First-principles data

crystal, system, theory, remark, quadrupole coupling C_Q of ⁶⁷Zn [MHz], field-gradient asymmetry η
low-density a-InGaZnO4 model with ρ = 5.53 g·cm⁻³, "Zn atom (neighbours O at 1.82, 1.84 and 2.01 Å; nearest metal Zn at 2.90 Å; 2.44 Å from the defect) at an O vacancy (charge +2; the missing O was bonded to 2 Ga and 2 Zn; nearest metals Zn at 2.1 Å, Ga at 2.3 Å, Ga at 2.4 Å, Zn at 2.4 Å and Ga at 2.9 Å)", LAK on r2SCAN geometries, "such values missed their lab check; a learned potential made the glass; the sign means little, as η is near 1", 50.1, 0.85